Computed values

PBEsol ΔSCF on r2SCAN+rVV10 geometries run on adsorbate-free W (110) facet, surface W atom (bonded to 10 W, and to Ti of the adsorbate; level with the adsorbate-free surface's top heavy atom; one of 2 alike) beside the adsorbed product of the step TiCl3* → TiCl2* + Cl* (earlier: TiCl4 dissociates at its bond to Cl), adsorption density 0.88 nm⁻² (remark: its lab check passed, but had no case like this; the product may have lower forms) finished: core-level W 4f7/2 binding energy (from the Fermi level, calibrated to one measured line) = 30.89 eV, core-level W 4f7/2 binding-energy shift (relative to the substrate's own line) = -0.50 eV